Computed values

Gd2FeIrB4 (P21/m), (10-1) facet by r²SCAN+rVV10 → surface energy σ 2.06 J/m²
YRhGe (Pnma) by DFT (r2SCAN) → ΔH_f -1.05 eV/atom
CrTiTaO6 (P312) by hybrid DFT (HSE06) → calculated E_g (direct) 3.61 eV
Sr2NbO4 (I4/mmm) by DFT (PBEsol) (remark: the magnetic order is undecided) → net magnetization 0.00 μB per atom
Ca2In2O5 (Cmcm), wavelength: 248, thickness: 2000, diameter: 80, bias: 5, gap: HSE06, bands: semilocal by a photodiode's simulation (drift-diffusion, with HSE06's gap and AMSET on r²SCAN's bands) → bandwidth (BW) as a photodiode 4.76 GHz, QE at 248 nm 100 %, bandwidth × quantum efficiency 4.76 GHz, saturation photocurrent density 668.5 A/cm²
Ba2Ag17 (R-3m) by r²SCAN+rVV10 → ΔH_f -0.09 eV/atom
Hf2Pt2InSb (I-42d) by DFT (r2SCAN) → shear modulus of elasticity 68 GPa, modulus of elasticity 177 GPa
ZnBe31O32 (P3m1) by DFT (r2SCAN) → V/N 7.0 A^3/atom